[r²SCAN+rVV10 with HSE06 band edges] P3121 GeO2(10-10) on F-43m GaP(110): valence band step from GaP to GeO2 = -3.10 eV, conduction band step from GaP to GeO2 = 0.13 eV
[r²SCAN+rVV10 with dielectric-dependent hybrid r²SCAN band edges] SiGe(110) [F-43m]/CuGaSe2(110) [I-42d] (remark: not checked against measurements): valence band step from CuGaSe2 to SiGe = 0.57 eV, conduction band step from CuGaSe2 to SiGe = 0.27 eV
[r²SCAN+rVV10 with HSE06 band edges] BaTiO3(210) [P4mm]/CsBr(110) [Pm-3m]: valence band step from CsBr to BaTiO3 = 0.11 eV, conduction band step from CsBr to BaTiO3 = -2.18 eV
[r²SCAN+rVV10 with HSE06 band edges] Bi2Te3(0001) [R-3m]/Si(111) [Fd-3m]: valence band step from Si to Bi2Te3 = 0.11 eV, conduction band step from Si to Bi2Te3 = -0.92 eV
[r²SCAN+rVV10 with HSE06 band edges] Sr3GeO(010) [Pnma]/SiC(100) [F-43m]: valence band step from SiC to Sr3GeO = 1.36 eV, conduction band step from SiC to Sr3GeO = -0.21 eV
[r²SCAN+rVV10 with HSE06 band edges] 4H SiC(0001)A/MoS2(0001) [R3m]: valence band step from MoS2 to SiC = -1.48 eV, conduction band step from MoS2 to SiC = 0.25 eV
[r²SCAN+rVV10 with HSE06 band edges] Bi2OS2(001) [P4/nmm]/SnSe2(0001) [P-3m1]: valence band step from SnSe2 to Bi2OS2 = 0.96 eV, conduction band step from SnSe2 to Bi2OS2 = 0.37 eV
[r²SCAN+rVV10 with HSE06 band edges] GeSb2Te4(0001) [R-3m]/CdP2(100) [Pna21] (remark: this method missed its lab check): valence band step from CdP2 to GeSb2Te4 = 0.39 eV, conduction band step from CdP2 to GeSb2Te4 = -1.58 eV
[r²SCAN+rVV10 with HSE06 band edges] P42/nmc HgI2(001) on I-42d SiO2(001): valence band step from SiO2 to HgI2 = 3.59 eV, conduction band step from SiO2 to HgI2 = -2.47 eV
[r²SCAN+rVV10 with HSE06 band edges] P-3m1 SrMg2N2(0001) on 4H SiC(0001)A: valence band step from SiC to SrMg2N2 = -0.85 eV, conduction band step from SiC to SrMg2N2 = -1.05 eV
[HSE06 hybrid DFT] ZnSnAs2(100) [I-42d]/CuI(100) [F-43m], fit 2 (remark: not checked against measurements): valence band step from CuI to ZnSnAs2 = -0.38 eV
[r²SCAN+rVV10 with HSE06 band edges] MoTe2(0001) [P63/mmc]/C(100) [Fd-3m]: valence band step from C to MoTe2 = 0.79 eV, conduction band step from C to MoTe2 = -3.33 eV
[r²SCAN+rVV10 with HSE06 band edges] Si3N4(10-10) [P31c]/ZnAs(010) [Pbca]: valence band step from ZnAs to Si3N4 = -2.06 eV, conduction band step from ZnAs to Si3N4 = 3.17 eV
[r²SCAN+rVV10 with HSE06 band edges] Bi2GeTe4(0001) [R-3m]/GaP(110) [F-43m] (remark: this method missed its lab check): valence band step from GaP to Bi2GeTe4 = 0.26 eV, conduction band step from GaP to Bi2GeTe4 = -1.84 eV
[r²SCAN+rVV10 with HSE06 band edges] R-3c LaAlO3(11-20) on I-43d Bi4Si3O12(110) (remark: this method missed its lab check): valence band step from Bi4Si3O12 to LaAlO3 = 0.27 eV, conduction band step from Bi4Si3O12 to LaAlO3 = 0.87 eV
[r²SCAN+rVV10 with HSE06 band edges] MgB7(010) [Imma]/BiSe2(100) [C2/m]: valence band step from BiSe2 to MgB7 = -0.33 eV, conduction band step from BiSe2 to MgB7 = 1.11 eV